DFT results

crystal & symmetry & system & functional & remark & result \\
\hline
Ru$_3$PtPdSi$_5$ & P4mm & - & r2SCAN & doubtful & density of states within about 0.2 eV of the Fermi level 0.219 states/eV per atom \\
RuNiAl$_2$ & P4/mmm & - & PBEsol & - & density of states within about 0.2 eV of the Fermi level 0.359 states/eV per atom; mean Fermi velocity 5.232 10⁵ m/s \\
S & C2/m & at 4.5 GPa & PW91 & doubtful & density of states within about 0.2 eV of the Fermi level 0.166 states/eV per atom \\
Mo & Fm$\bar{3}$m & - & LDA (VWN) & - & density of states within about 0.2 eV of the Fermi level 1.277 states/eV per atom; mean Fermi velocity 5.373 10⁵ m/s \\
Hg$_2$STe & R3m & - & LAK & - & density of states within about 0.2 eV of the Fermi level 0.049 states/eV per atom \\
Hf$_2$BO & R$\bar{3}$m & - & LDA & - & density of states within about 0.2 eV of the Fermi level 0.297 states/eV per atom; mean Fermi velocity 6.695 10⁵ m/s \\
Mo1 S6 Ta1 Zr1 & - & sheet, at the lattice parameters of MoZrTaSe6 & PBE & - & density of states within about 0.2 eV of the Fermi level 0.442 states/eV per atom; largest spin moment on one atom 1.670 μB \\
Mg$_2$Sn$_3$O$_5$ & R3m & - & r2SCAN & - & density of states within about 0.2 eV of the Fermi level 0.102 states/eV per atom \\